crystal	symmetry	case	method	result
Al1 Ni6 Ti5(001)	Immm	17.9 Å thick film	MACE-MPA-0 (machine-learned potential)	E_surf 1.9 J m⁻²
Ba1 Cu2 Ni1	R-3m	-	HISS	mean density of states in a window of roughly ±0.2 eV centred on EF 0.348 states/eV per atom; average electron speed at the Fermi level 6.700 10⁵ m/s
Ir2 Mo1 Ti3(100)	Cmmm	6.5 Å thick film	PET-OMat-S (machine-learned potential)	E_surf 2.4 J m⁻²
A15 Ta3Au	Pm-3n	Ti substituting for Au, 1 in 8	HSE06	substitution energy E_sub -1.1 eV
Ba4 P1 Pt1(001)	C2/c	12.7 Å thick film	PET-OMAD-S (machine-learned potential)	E_surf 0.2 J m⁻²
Co12 Mo2 Ta1 W1	P-6m2	vanadium substituting for molybdenum, 1-in-6 replacement	PBEsol	mean density of states in a window of roughly ±0.4 eV centred on EF 0.912 states/eV per atom; spin polarization near the Fermi level -1.50 %; total magnetic moment per cell 4.36 μ_B; maximum spin magnetic moment on a single atom 0.199 μ_B
Ga5 Ir1 Sc3	P31m	neutral gallium vacancy defect (9-fold site), periodic cell with 27 atoms	HSE06	mean density of states in a window of roughly ±0.4 eV centred on EF 0.292 states/eV per atom
Al5 As4 Ga1 Sb2	P2	neutral antisite gallium on the arsenic sublattice (site 1 of 3), 24-atom host supercell, chemical potentials taken from the elemental phases	SevenNet-0 (machine-learned potential)	formation energy E_f 1.5 eV